Calculated properties

Compound  Case  Functional  Remark  Result
model Ru native oxide: disordered RuO$_2$ overlayer on Ru(0001), 3.8 OH per nm²  reaction C3H9OSi* + H* → C3H10OSi at a full inhibitor layer of (dimethylamino)trimethylsilane (bound by SiMe3(NMe2) + H* → SiC3H9* + C2H7N; 2.5 per nm²), lateral cell area: 1.57 nm²  transition-state theory on r2SCAN+rVV10  this method missed its lab check on layers' densities and losses; its electronic state is in doubt; one patch of a glass that a learned potential made; the loss may only thin the layer  log10 of net reaction events per site per second at 150 °C, disregarding competing reactions -4.1; log10 of net reaction events per site per second at 250 °C, disregarding competing reactions 0.4; log10 of net reaction events per site per second at 350 °C, disregarding competing reactions 3.4; log10 of net reaction events per site per second at 450 °C, disregarding competing reactions 5.6
amorphous HfO$_2$ with 6.7 OH/nm²  reaction O-H* + GaMe3 → O-GaMe2* + CH4 (GaMe3 = trimethylgallium) at a full inhibitor layer of butanethiol (bound by BuSH + OH* → C4H9S* + H2O; 3.3 per nm²), A = 1.19 nm², P = 10 Pa  transition-state theory on optB88-vdW//r2SCAN+rVV10  not checked against measurements; one patch of a glass that a learned potential made; with estimated vibrations  log10 of net reaction events per site per second at 150 °C, disregarding competing reactions -5.2; log10 of net reaction events per site per second at 250 °C, disregarding competing reactions -4.7; log10 of net reaction events per site per second at 350 °C, disregarding competing reactions -4.4
native oxide of molybdenum, modeled as amorphous MoO$_3$ with 4.1 OH per nm²  reaction O-H* + Ru(EtCp)(dmpd) → O-Ru(EtCp)* + Hdmpd (Ru(EtCp)(dmpd) = (2,4-dimethylpentadienyl)(ethylcyclopentadienyl)ruthenium), A = 1.46 nm², P = 10 Pa  transition-state theory on HSE06-D3(BJ)//r2SCAN+rVV10  r2SCAN+rVV10 missed its lab check on sticking probabilities; an electron probably moves on adsorption; an upper limit; from a constrained structure, not a true saddle; its electronic state is in doubt; one patch of a glass that a learned potential made; the adsorbed molecule is an ion; with estimated vibrations  log10 of net reaction events per site per second at 150 °C, disregarding competing reactions -10.6; log10 of net reaction events per site per second at 250 °C, disregarding competing reactions -6.3; log10 of net reaction events per site per second at 350 °C, disregarding competing reactions -3.4; log10 of net reaction events per site per second at 450 °C, disregarding competing reactions -1.9
pristine Cu(111)  reaction HfCl4 → HfCl4* (between the inhibitors) at a full inhibitor layer of phenylphosphonic acid (bound by PhPO3H2 → PC6H6O3* + ½ H2; 4.7 per nm²), less one molecule per cell,, A = 1.48 nm², P = 10 Pa  transition-state theory on optB88-vdW//r2SCAN+rVV10  not checked against measurements; from a constrained structure, not a true saddle; the inhibitors move aside, over an unknown barrier; the top may be a constrained point on the way into the layer; with estimated vibrations  log10 of net reaction events per site per second at 150 °C, disregarding competing reactions 2.0; log10 of net reaction events per site per second at 250 °C, disregarding competing reactions 1.5; log10 of net reaction events per site per second at 350 °C, disregarding competing reactions 1.2
bare TiN(100)  reaction [C6H6N]* + TiBr4 → Br* + [C6H6N]TiBr3 at a full inhibitor layer of aniline (bound by aniline → C6H6N* + ½ H2; 4.5 per nm²), 1.78 nm² cell, gas at 10 Pa  transition-state theory on r2SCAN+rVV10  not checked against measurements; other bonds change too; with estimated vibrations  log10 of net reaction events per site per second at 250 °C, disregarding competing reactions -15.8; log10 of net reaction events per site per second at 400 °C, disregarding competing reactions -12.5; log10 of net reaction events per site per second at 550 °C, disregarding competing reactions -10.4
amorphous SiO$_2$ with 4.1 OH/nm²  reaction O-H* + Ni(dmap)2 → O-Ni(dmap)* + Hdmap (Ni(dmap)2 = bis(1-dimethylamino-2-propoxo)nickel), A = 1.45 nm², P = 10 Pa  transition-state theory on r2SCAN+rVV10  this method missed its lab check on sticking probabilities; a spin crossing wasn't calculated; a structure isn't fully relaxed; an unconfirmed saddle; its electronic state is in doubt; one patch of a glass that a learned potential made; the path was followed in a higher electronic state; the slab has a lower form; with estimated vibrations  log10 of net reaction events per site per second at 150 °C, disregarding competing reactions 1.1; log10 of net reaction events per site per second at 250 °C, disregarding competing reactions 4.0; log10 of net reaction events per site per second at 350 °C, disregarding competing reactions 4.1; log10 of net reaction events per site per second at 450 °C, disregarding competing reactions 4.0
bare WC(0001), ending in W  reaction HfCp(NMe2)3 → C11H22HfN3* + H* (by C-H scission; HfCp(NMe2)3 = (cyclopentadienyl)tris(dimethylamido)hafnium), 0.88 nm² cell, gas at 10 Pa  transition-state theory on rev-vdW-DF2//r2SCAN+rVV10  this method missed its lab check on sticking probabilities; crowded by its periodic images  log10 of net reaction events per site per second at 150 °C, disregarding competing reactions 4.1; log10 of net reaction events per site per second at 250 °C, disregarding competing reactions 4.1; log10 of net reaction events per site per second at 350 °C, disregarding competing reactions 4.0; log10 of net reaction events per site per second at 450 °C, disregarding competing reactions 4.0
pristine Mo(110)  reaction Si(OH)(OtBu)3 → Si(OtBu)3* + OH* (Si(OH)(OtBu)3 = tris(tert-butoxy)(hydroxy)silane) at a full inhibitor layer of aniline (bound by aniline → C6H6N* + ½ H2; 2.6 per nm²), less one molecule per cell,, A = 1.54 nm², P = 10 Pa  transition-state theory on r2SCAN+rVV10  not checked against measurements; from a constrained structure, not a true saddle; the product can fall back, so it assumes a further step that takes 1 s; with estimated vibrations  log10 of net reaction events per site per second at 150 °C, disregarding competing reactions -7.1; log10 of net reaction events per site per second at 250 °C, disregarding competing reactions -6.9; log10 of net reaction events per site per second at 350 °C, disregarding competing reactions -8.4
pristine Ru(10$\bar{1}$0)  reaction Ru(EtCp)2 → C14H17Ru* + H* (by C-H scission; Ru(EtCp)2 = bis(ethylcyclopentadienyl)ruthenium) at a full inhibitor layer of (dimethylamino)trimethylsilane (bound by SiMe3(NMe2) → SiC5H14N* + ½ H2; 2.2 per nm²), less one molecule per cell,, A = 0.92 nm², P = 10 Pa  transition-state theory on optB88-vdW//r2SCAN+rVV10  not checked against measurements; assumes that the H is carried off; crowded by its periodic images; its electronic state is in doubt; r2SCAN+rVV10's magnetism here may be an artefact; with estimated vibrations  log10 of net reaction events per site per second at 150 °C, disregarding competing reactions 4.2; log10 of net reaction events per site per second at 250 °C, disregarding competing reactions 4.1; log10 of net reaction events per site per second at 350 °C, disregarding competing reactions 4.1
amorphous Al$_2$O$_3$ with 7.2 OH/nm²  reaction O-[C6H12BO2]* + MoO2Cl2 → O-MoO2Cl* + [C6H12BO2]Cl at a full inhibitor layer of pinacolborane (bound by HBpin + H* → BC6H12O2* + H2; 2.7 per nm²), A = 1.11 nm², P = 10 Pa  transition-state theory on ωB97M-V//r2SCAN+rVV10  not checked against measurements; an unconfirmed saddle; one patch of a glass that a learned potential made; the slab has a lower form; with estimated vibrations  log10 of net reaction events per site per second at 250 °C, disregarding competing reactions -3.2; log10 of net reaction events per site per second at 400 °C, disregarding competing reactions -2.7; log10 of net reaction events per site per second at 550 °C, disregarding competing reactions -2.3
uncovered cubic TaN(100) in a distorted form  reaction HfCl4 → HfCl3* + Cl* at a full inhibitor layer of ethanol (bound by EtOH → C2H5O* + ½ H2; 7.8 per nm²), A = 1.54 nm², P = 10 Pa  transition-state theory on optB88-vdW//r2SCAN+rVV10  not checked against measurements; from a constrained structure, not a true saddle; its electronic state is in doubt; the final products' energy is unknown; the ideal slab's distortion is peculiar to this cell; with estimated vibrations  log10 of net reaction events per site per second at 150 °C, disregarding competing reactions -40.4; log10 of net reaction events per site per second at 250 °C, disregarding competing reactions -32.9; log10 of net reaction events per site per second at 350 °C, disregarding competing reactions -27.7
bare W(110)  reaction C3H7O* → C3H6 + OH* at a full inhibitor layer of isopropanol (bound by iPrOH → C3H7O* + ½ H2; 4.0 per nm²), 1.48 nm² cell  transition-state theory on rev-vdW-DF2//r2SCAN+rVV10  r2SCAN+rVV10 missed its lab check on layers' densities and losses; the loss may only thin the layer; with estimated vibrations  log10 of net reaction events per site per second at 150 °C, disregarding competing reactions 2.2; log10 of net reaction events per site per second at 250 °C, disregarding competing reactions 4.4; log10 of net reaction events per site per second at 350 °C, disregarding competing reactions 5.8; log10 of net reaction events per site per second at 450 °C, disregarding competing reactions 6.9